AK13 gives Li2SiSe3 (Cc) an orientationally averaged electronic relative permittivity εr,∞ of 4.184 and a direction-averaged n(0) of 2.045.